compound; system; functional; remark; thermochemical reaction threshold ΔE(0 K) [eV]
gas-phase dissociative ionization e⁻ + MoCp(CO)3 → Mo(CO)3 + Cp⁺ + 2 e⁻; -; r²SCAN-D4//ωB97X-D3(BJ); not checked against measurements; 11.89
electron-impact ion-pair formation from gas-phase CHFBr2 giving CHBr2⁺ and F⁻; -; PBE0-D3(BJ)//ωB97X-D3(BJ); not checked against measurements; 9.37
the gas-phase dissociative ionization e⁻ + CFClI → CFI⁺ + Cl + 2 e⁻; -; CCSD(T)//ωB97X-D3(BJ); not checked against measurements; 11.93
gas-phase electron-impact dissociative ionization SnBr3I + e⁻ → Br⁺ + SnBr2I + 2e⁻; -; ωB97M-V//ωB97X-D3(BJ); not checked against measurements; 14.56
gas-phase dissociative ionization e⁻ + NiCpF → NiCp⁺ + F + 2 e⁻; -; ωB97M-V//ωB97X-D3(BJ); not checked against measurements; 12.04
gas-phase dissociative ionization e⁻ + InH2(OEt) → InH(OEt)⁺ + H + 2 e⁻; -; ωB97M-V//ωB97X-D3(BJ); not checked against measurements; 9.75
the gas-phase ion-pair formation e⁻ + SiPhF3 → SiPhF2⁺ + F⁻ + e⁻; -; ωB97M-V//ωB97X-D3(BJ); not checked against measurements; 10.65
gas-phase dissociative electron attachment e⁻ + Mo(PhEt)2 → Mo(PhEt)⁻ + PhEt; PhEt: ethylbenzene; B2GP-PLYP-D3(BJ)//ωB97X-D3(BJ); not checked against measurements; 3.39
the gas-phase dissociative electron attachment e⁻ + WCpH2 → WCpH⁻ + H; -; r²SCAN-D4//ωB97X-D3(BJ); "not checked against measurements; a ground state's spin is unsure"; 2.26
gas-phase dipolar dissociation e⁻ + Rh(CO)(N2) → Rh(CO)⁻ + N2⁺ + e⁻; -; ωB97M-V//ωB97X-D3(BJ); "not checked against measurements; unsure, as CCSD(T) disagrees"; 15.82
gas-phase Fe(CO)⁺ production via e⁻ + Fe(CO)2 → Fe(CO)⁺ + CO + 2e⁻; -; B2GP-PLYP-D3(BJ)//ωB97X-D3(BJ); "not checked against measurements; spin-contaminated"; 8.51
the gas-phase dissociative electron attachment e⁻ + SiMe2(iBu) → SiMe(iBu) + CH3⁻; -; ωB97M-V//ωB97X-D3(BJ); not checked against measurements; 2.51
electron-impact ion-pair formation from gas-phase ReI2 giving ReI⁺ and I⁻; -; CCSD(T)//ωB97X-D3(BJ); not checked against measurements; 7.86
gas-phase ion-pair formation e⁻ + BMe(NMe2) → BMe⁺ + NMe2⁻ + e⁻; -; B2GP-PLYP-D3(BJ)//ωB97X-D3(BJ); not checked against measurements; 12.36
gas-phase SbCl2⁺ production via e⁻ + Sb(CF3)Cl2 → SbCl2⁺ + CF3 + 2e⁻; -; CCSD(T)//ωB97X-D3(BJ); not checked against measurements; 10.57
the gas-phase dissociative ionization e⁻ + PCl4 → PCl3⁺ + Cl + 2 e⁻; -; CCSD(T)//ωB97X-D3(BJ); not checked against measurements; 10.62